Simulation summary

1. Ge4 Rh4 U3 (I-43m): r2SCAN formation energy per atom -0.58 eV/atom
2. CaYMn2O6 (Pmc21): r2SCAN+U D_calc 5.14 g/cc, ΔE vs. competing phases -1 meV per atom, electronic DOS g(EF) 0.15 per eV per atom
3. VWRe2B4 (Pmm2): r2SCAN calculated bandgap 0.00 eV
4. ZrOsP (P-62m), compare: mixture: PBE DFT-PBE atomic volume 15.50 Å3/atom, PBE formation energy -0.940 eV/atom